- 3C-carborundum in F4̄3m, silver interstitial: HSE (remark: this charge state isn't settled) dNN(Ag–C) at q = +2 1.98 Å